First-principles data

Cu (Fm3̄m), suspended (110)-oriented film, 1.14 nm in thickness,, 9 atomic layers thick, top surface covered by an ordered oxygen overlayer at 5.5 atoms nm⁻²
functional: PBEsol on rescaled r2SCAN geometries
remark: not checked against measurements
adsorption energy per O atom relative to ½ O₂ (negative = bound, no ZPE): -1.67 eV